Calculated properties

crystal, system, functional, remark, quadrupole coupling C_Q of ¹⁷O [MHz]
a-GaZnO (Ga:Zn = 5:1), "O atom (bonded to 3 Ga at 1.86 to 2.06 Å), quenched structure 4, no defects", r2SCAN with semicore states, such values missed their lab check; a learned potential made the glass, 5.10